Computed values

Si–H bond cleavage in Si(SiH₃)₂(OH)-H (Si cluster model) by H2O in aqueous solution, 3 additional explicit water molecules, pure water, associative mechanism by DLPNO-CCSD(T)/CBS//B3LYP-D4 plus ωB97M-V/SMD solvation (remark: this method missed its lab check) → Gibbs energy barrier at 25 °C (largest rise from the reactants or any minimum reached first) 111.6 kJ/mol, log10 of the Eyring rate per bond in s⁻¹ (25 °C, in pure water) -6.8
amorphous indium gallium zinc oxide with an atomic ratio of In:Ga:Zn = 3:1:1, O atom (bonded to 2 In and 1 Ga; 3.28 Å from the defect) at an O vacancy (charge +2; the missing O was bonded to 2 In, 1 Ga and 1 Zn; nearest metals Zn at 2.1 Å, In at 2.5 Å, In at 2.5 Å, Ga at 2.7 Å and In at 3.5 Å) by r²SCAN (remark: not checked against measurements; a learned potential made the glass; includes a lasting rearrangement of the glass; without the cell's charged background, about 0.2 eV higher per unit of positive charge; with the core hole its sign may differ) → initial-state O 1s binding-energy shift (relative to its element's mean in the defect-free film) 0.27 eV, initial-state O 1s binding-energy shift (relative to the same atom without the defect) 0.01 eV
Bi at the Cu/α-Al₂O₃ coincidence phase boundary, (111) plane of Cu against the Al-terminated (0001) plane of α-Al₂O₃, most compressed Cu site, solute density 1/0.72 nm⁻², coincidence cell 13:4, twist 13.9°, ε(Al₂O₃) = -4.2%, -4.2% by r²SCAN (remark: not checked against measurements; an idealized interface, with no sites tried inside the Al2O3; the cell's two interfaces act on each other across the thin layer) → segregation energy from a substitutional site in bulk Cu (negative if bound) 0.34 eV
amorphous indium gallium zinc oxide with an atomic ratio of In:Ga:Zn = 1:1:4, Zn atom (bonded to 4 O; to 3 O without the defect; 3.88 Å from the defect) at an O vacancy holding one H (charge +1; as H on metal; the missing O was bonded to 4 Zn; nearest metals Zn at 2.0 Å, Zn at 2.0 Å, Zn at 2.0 Å, Zn at 3.0 Å and Zn at 3.4 Å) by HSE06 on r2SCAN geometries (remark: such values missed their lab check; a learned potential made the glass) → quadrupole coupling C_Q of ⁶⁷Zn 34.9 MHz
Ge [Fd-3m], recoiling Ge atom, bonded to 4 Ge, 144-atom cell at 0 K, kicked along [-1 -0.32 -0.49], 54° from pointing at a bonded neighbour, on a line that passes 0.6 Å from the Ge atom 4.7 Å ahead, one trajectory after a recoil of 14.3 eV by r2SCAN molecular dynamics → number of vacant Ge sites left 1, number of atoms left out of place (interstitial, shifted or on another element's site) 1, number of atoms that took a like atom's site 0.00, final distance of the struck atom from its site 4.8 Å
H at an interstitial site in amorphous In-Ga-Zn oxide (In:Ga:Zn = 2:1:2 at. ratio), 161-atom supercell, sample 6 by DD-PBE0 (remark: a learned potential made the glass; not checked against measurements) → transition level below conduction band (+1/-1, between each charge's most stable site, counting only the hydride at -1) -0.69 eV, transition level below conduction band (+1/-1, between each charge's most stable site) -0.13 eV
the aqueous cleavage of the Y-O bond of Y(OH)2(H2O)-OY(OH)2(H2O) (a cluster model of Y2O3) by H2O2 (keeping its O-O bond), 3 further explicit waters, etchant at 1 mol/L, a path on which the metal first binds the new group by PBE0-D3(BJ)/SMD//B3LYP-D4 (remark: this method missed its lab check; the metal has fewer neighbors than in many solids, so may react far more easily than its film; the metal may hold too few waters; ωB97M-V's barriers on metals are below measured ones; forms with a further bridge, which can be much lower, were left out) → Gibbs energy barrier at 25 °C (largest rise from the reactants or any minimum reached first) 43.7 kJ/mol, log10 of the Eyring rate per bond in s⁻¹ (25 °C, 1 mol/L of etchant) 5.1
α-cristobalite SiO₂(101) at a single-silanol coverage of 4.9 groups/nm², etch step (*CH2)SiF2(CH3) + HF(g) + NH3(g) → *CH3 + NH3(g) + SiF3(CH3)(g) (HF breaking the last Si-C back bond, with NH3 as the proton's relay), 1.63 nm² slab model by HSE06-D3(BJ)//r2SCAN+rVV10 with a CCSD(T) cluster correction (remark: r2SCAN+rVV10 missed its lab check on barriers; a higher saddle may lie on the way; the saddle covers only a later part of the step; the saddle covers only part of the step) → reverse barrier (from the adsorbed products) 2.43 eV